Computed values

compound, symmetry, case, method, calculated band gap [eV]
IrSnS4, C2/m, -, HSE06+D3(BJ), 0.00
(101̄1)-oriented rhombohedral Cu₆Zn surface, #148, 8.5 Å thin film, DFT (r2SCAN), 0.00
In10AlGaP12, Cm, -, DFT-PBEsol, 0.74
(100)-oriented orthorhombic Ca₂CdSbBi surface, #36, 4.7 Å thin film, hybrid DFT (HSE06), 1.14